DFT results

Task: estimate the r2SCAN result for Nb2NiAl3 (P6_3/mmc, No. 194).
Answer: atomic volume 14.7 Å3/atom